{"formula": "RbLiZnO2", "sg": "I-4m2", "xc": "r²SCAN", "ε(0)": 12.1}